Computed values

At the DFT-r2SCAN level, LaYMg2 (Fm-3m) shows an ε_1 at 633 nm of -2.9 and an Im(ε) at 633 nm of 17.